[r2SCAN+rVV10] CsRbIn2I8 in R-3: conduction-band effective mass parallel to the ab plane = 0.52 m_0, electron effective mass m_e* along the c direction = 1.7 m_0